{"formula": "θ-alumina", "case": "N_O–Si_Al complex, charge +1, spin 1/2, on the Al site with 4 O at a mean 1.77 Å and the O site with 3 Al at a mean 1.79 Å, about C1 symmetry, nucleus: O with 3 Al at 1.77 to 1.88 Å, 2.58 Å from the atom with the most spin", "xc": "r²SCAN on HSE06 geometries", "remark": "in a test radical the isotropic part was over 25% off the all-electron value", "¹⁷O Fermi contact term [MHz]": -25.4, "anisotropic ¹⁷O hyperfine coupling constant b (A∥ = a + 2b) [MHz]": -13.1}
{"formula": "beta-Ga2O3", "sg": "C2/m", "case": "C on O's site next to Cl on O's site, charge 0, spin 1/2, on the O site with 3 Ga at a mean 1.91 Å and the O site with 4 Ga at a mean 2.01 Å, about Cs symmetry, nucleus: O with 4 Ga at 1.86 to 2.14 Å, 2.79 Å from the atom with the most spin, mean of 2 alike", "xc": "r²SCAN on HSE06 geometries", "remark": "this charge is never the stable one; in a test radical the isotropic part was over 25% off the all-electron value", "¹⁷O Fermi contact term [MHz]": -15.6, "anisotropic ¹⁷O hyperfine coupling constant b (A∥ = a + 2b) [MHz]": -5.93}
{"formula": "cubic yttrium oxide", "case": "Ge_Y–V_Y complex, charge -1, spin 1/2, on the Y site with 6 O at a mean 2.28 Å and the Y site with 6 O at a mean 2.28 Å, about C1 symmetry, nucleus: O with 2 Y at 2.21 to 2.22 Å, with the most spin", "xc": "r²SCAN on HSE06 geometries", "remark": "this charge is never the stable one; in a test radical the isotropic part was over 25% off the all-electron value", "¹⁷O Fermi contact term [MHz]": -87.8, "anisotropic ¹⁷O hyperfine coupling constant b (A∥ = a + 2b) [MHz]": -123}
{"formula": "alpha-quartz GeO2", "sg": "P3121", "case": "Hf on Ge's site next to interstitial H, charge 0, spin 1/2, about C1 symmetry, nucleus: O with 1 Ge at 1.72 Å and 1 Hf at 1.93 Å, 3.38 Å from the atom with the most spin", "xc": "DD-PBE0 on HSE06 geometries", "remark": "this charge is never the stable one", "¹⁷O Fermi contact term [MHz]": -20.1, "anisotropic ¹⁷O hyperfine coupling constant b (A∥ = a + 2b) [MHz]": -1.35, "¹⁷O NQCC [MHz]": -5.55, "Voronoi atomic spin population ρ [electrons]": 0.025}
{"formula": "α-quartz silica", "sg": "P3_221", "case": "Al_Si–Sn_Si complex, charge +1, spin 1, about C1 symmetry, nucleus: O with 1 Si at 1.68 Å and 1 Al at 1.79 Å, 2.76 Å from the atom with the most spin", "xc": "r²SCAN on HSE06 geometries", "remark": "HSE06, which gave the structure, may spread the hole too far; in a test radical the isotropic part was over 25% off the all-electron value", "¹⁷O Fermi contact term [MHz]": -31.7, "anisotropic ¹⁷O hyperfine coupling constant b (A∥ = a + 2b) [MHz]": -42.6}
{"formula": "monoclinic zirconia", "case": "Al_Zr–N_O complex, charge +3, spin 1/2, on the O site with 3 Zr at a mean 2.09 Å, about C1 symmetry, nucleus: O with 1 N at 1.35 Å and 2 Zr at 2.19 to 2.31 Å, 1.35 Å from the atom with the most spin", "xc": "r²SCAN on HSE06 geometries", "remark": "in a test radical the isotropic part was over 25% off the all-electron value", "¹⁷O Fermi contact term [MHz]": -18.3, "anisotropic ¹⁷O hyperfine coupling constant b (A∥ = a + 2b) [MHz]": -21.3}
{"formula": "baddeleyite-type hafnium oxide", "case": "Mg_Hf–Li_i complex, charge 0, spin 1/2, about C1 symmetry, nucleus: O with 1 Li at 2.01 Å, 2 Hf at 2.03 to 2.13 Å and 1 Mg at 2.07 Å, 2.68 Å from the atom with the most spin", "xc": "PBEsol on HSE06 geometries", "remark": "this charge is never the stable one", "¹⁷O Fermi contact term [MHz]": -6.56, "anisotropic ¹⁷O hyperfine coupling constant b (A∥ = a + 2b) [MHz]": -11.4, "Voronoi atomic spin population ρ [electrons]": 0.074}
{"formula": "zincite (zinc oxide)", "case": "Li_Zn–Mg_Zn complex, charge 0, spin 1/2, about Cs symmetry, nucleus: O with 4 Zn at 1.95 to 1.99 Å, 3.05 Å from the atom with the most spin, mean of 2 alike", "xc": "PBEsol on HSE06 geometries", "remark": "another electronic state than HSE06's", "¹⁷O Fermi contact term [MHz]": -1.30, "anisotropic ¹⁷O hyperfine coupling constant b (A∥ = a + 2b) [MHz]": -6.25, "¹⁷O NQCC [MHz]": -0.64, "Voronoi atomic spin population ρ [electrons]": 0.037}
{"formula": "MgO", "sg": "Fm-3m", "case": "Ti on Mg's site next to a vacancy of O, charge +1, spin 1/2, about C2v symmetry, nucleus: O with 1 Ti at 2.01 Å and 5 Mg at 2.14 to 2.22 Å, 2.01 Å from the atom with the most spin, mean of 2 alike", "xc": "DD-PBE0 on HSE06 geometries", "¹⁷O Fermi contact term [MHz]": 3.51, "anisotropic ¹⁷O hyperfine coupling constant b (A∥ = a + 2b) [MHz]": -0.41, "¹⁷O NQCC [MHz]": -0.41, "Voronoi atomic spin population ρ [electrons]": -0.005}
{"formula": "zircon-type hafnium silicate", "case": "Al_Si–Si_Hf complex, charge -2, spin 1/2, about C1 symmetry, nucleus: O with 2 Si at 1.65 to 1.77 Å and 1 Hf at 2.25 Å, 1.77 Å from the atom with the most spin", "xc": "PBEsol on HSE06 geometries", "¹⁷O Fermi contact term [MHz]": -15.9, "anisotropic ¹⁷O hyperfine coupling constant b (A∥ = a + 2b) [MHz]": -5.64, "¹⁷O NQCC [MHz]": 3.79, "Voronoi atomic spin population ρ [electrons]": 0.032}
{"formula": "tetragonal SrTiO3", "sg": "I4/mcm", "case": "Rh on Ti's site, charge +1, spin 1, about C1 symmetry, nucleus: O with 1 Rh at 1.86 Å, 1 Ti at 2.14 Å and 2 Sr at 2.68 to 2.75 Å, 1.86 Å from the atom with the most spin", "xc": "HSE06", "remark": "some of the distortion may be the host's own", "¹⁷O Fermi contact term [MHz]": -11.6, "anisotropic ¹⁷O hyperfine coupling constant b (A∥ = a + 2b) [MHz]": 12.9, "¹⁷O NQCC [MHz]": -3.82, "EFG asymmetry parameter η": 0.02, "Voronoi atomic spin population ρ [electrons]": 0.308, "s-orbital spin population in the atom's PAW sphere [electrons]": 0.005}
{"formula": "bixbyite indium oxide", "case": "point defect P_O, charge +2, spin 1/2, about C1 symmetry, nucleus: O with 4 In at 2.13 to 2.24 Å, 3.55 Å from the atom with the most spin", "xc": "PBEsol on HSE06 geometries", "remark": "this charge is never the stable one", "¹⁷O Fermi contact term [MHz]": -9.04, "anisotropic ¹⁷O hyperfine coupling constant b (A∥ = a + 2b) [MHz]": -5.45, "¹⁷O NQCC [MHz]": 1.47, "Voronoi atomic spin population ρ [electrons]": 0.038}
{"formula": "rutile SnO2", "sg": "P42/mnm", "case": "Ga on Sn's site next to Sb on Sn's site, charge +1, spin 1/2, about Cs symmetry, nucleus: O with 1 Ga at 2.16 Å and 2 Sn at 2.18 to 2.21 Å, with the most spin", "xc": "PBEsol on HSE06 geometries", "¹⁷O Fermi contact term [MHz]": -17.8, "anisotropic ¹⁷O hyperfine coupling constant b (A∥ = a + 2b) [MHz]": -65.6, "¹⁷O NQCC [MHz]": -2.87, "Voronoi atomic spin population ρ [electrons]": 0.460}
{"formula": "HfZrO4", "sg": "Pc", "case": "Sr on Hf's site, polar orthorhombic phase, Hf and Zr in alternate (001) planes, charge -1, spin 1/2, about C1 symmetry, nucleus: O with 2 Hf at 2.04 to 2.14 Å and 1 Zr at 2.16 Å, 4.56 Å from the atom with the most spin", "xc": "HSE06", "remark": "this charge is never the stable one", "¹⁷O Fermi contact term [MHz]": -2.63, "anisotropic ¹⁷O hyperfine coupling constant b (A∥ = a + 2b) [MHz]": -2.72, "¹⁷O NQCC [MHz]": 1.56, "EFG asymmetry parameter η": 0.55, "Voronoi atomic spin population ρ [electrons]": 0.015, "PAW-sphere p spin population of the atom [electrons]": 0.013}